Calculated properties

cubic PtCs2I6 (Fm-3m, No. 225), (111) surface, 19.5 Å thick layer by PBE -> EA 4.67 eV